* Ag11MnGeAs3Se16 (Cm), (010) surface: r2SCAN+rVV10 (remark: may be polar) surface energy σ 0.4 J/m^2
* InGa3Ge2S2 (Pc), (011) surface: DFT (r2SCAN) surface energy σ 0.6 J/m^2
* Co16Ge12MoNb15Si4(110) (No. 217), without spin polarization: DFT (r2SCAN) surface energy σ 2.6 J/m^2
* Al3ScTe6(20-21) (No. 163): r2SCAN+rVV10 surface energy σ 0.4 J/m^2